{"compound": "a shorted capacitor of tetragonal (P4mm) PbTiO3 (001) between Pt(001) electrodes", "system": "17 cation planes thick, ending in TiO2, at -1% biaxial strain, fcc Pt strained to fit the film, abrupt single-domain model", "method": "HSE06 band edges on the r2SCAN+rVV10 line-up", "remark": "this method missed its lab check", "n-type Schottky barrier with polarisation pointing away from the interface [eV]": 1.51, "E_C − E_F at the interface that the polarisation points towards [eV]": 1.47, "hole SBH at the interface on the tail side of the polarization vector [eV]": 1.45, "hole barrier Φ_h at the interface with positive bound polarization charge [eV]": 1.50}